First-principles data

| Compound | Symmetry | System | Method | Formation energy [eV/atom] | measured |
|---|---|---|---|---|---|
| orthorhombic Fe3Mn2Ni7 | Pmmm, No. 47 | - | MACE-MPA-0 (machine-learned potential) | -0.06 | - |
| orthorhombic ordered Ta0.5Nb0.5P | Imm2, No. 44 | Imm2-ordered, unlike-pair fraction 17% | PET-OMat-S+D3(BJ) (machine-learned potential) | -1.03 | - |
| Ga2PN | Ima2 | C2 order | MACE-MPA-0 (machine-learned potential) | -0.22 | - |
| orthorhombic NbWV2Ge8 | Pmmm, No. 47 | - | AM05 | -0.20 | - |
| TlSbS3 | Pnma | - | MACE-MPA-0 (machine-learned potential) | -0.14 | - |
| rhombohedral MgAg | R-3m, No. 166 | - | DFT (PBEsol) | -0.12 | MgAg (B2, Pm-3m): formation enthalpy = -37.6 kJ/mol |
| monoclinic SrAg4CdO4 | C2, No. 5 | - | MACE-MPA-0 (machine-learned potential) | -0.88 | - |
| monoclinic InGaAlP3 | Cm, No. 8 | - | DFT (PBEsol) | -0.38 | - |